DFT results

SrCaSn2O6 (P4/mmm)
functional: MACE-MPA-0 (machine-learned potential)
volume: 13.7 Å³/atom

Al3B5N8 (#25), at 6 GPa
functional: rev-vdW-DF2
volume: 9.2 Å³/atom

Sn2GeSi (C2/m), +4.5% biaxial strain in the (100) plane
functional: LDA
volume: 28.1 Å³/atom

TaMo2C3 (P-6m2)
functional: PET-OMat-S (machine-learned potential)
volume: 10.8 Å³/atom